{"compound": "O6 Pt2 W1", "system": "atomically thin sheet", "method": "DFT (PBE)", "density of states within about 0.2 eV of the Fermi energy [states/eV per atom]": 0.808}